{"formula": "IGZO", "sg": "R3m", "case": "Li incorporated on the In sublattice, ordered model, charge -2", "xc": "HSE06", "remark": "rough, as an atom is too loosely held to be harmonic", "spring constant along the Li–O axis for each of the 3 nearest O atoms [eV/Å²]": -0.8, "bond-stretching force constant k between Li and its 4th through 6th closest O atoms [eV/Å²]": -0.9}
{"formula": "monoclinic hafnium(IV) oxide", "case": "Li incorporated on the Hf sublattice, charge -3", "xc": "PBEsol", "remark": "rough, as an atom is too loosely held to be harmonic", "spring constant for stretching between lithium and the closest oxygen atom [eV/Å²]": 1.5, "bond-stretching force constant between lithium and its 2nd closest oxygen atom [eV/Å²]": 0.4, "k_stretch(Li–O) for the 3rd nearest O [eV/Å²]": -0.4, "spring constant along the line from lithium to the 4th closest oxygen atom [eV/Å²]": -0.9, "spring constant along the line from lithium to the 5th closest oxygen atom [eV/Å²]": -1.0, "spring constant along the line from lithium to the 6th closest oxygen atom [eV/Å²]": -0.9}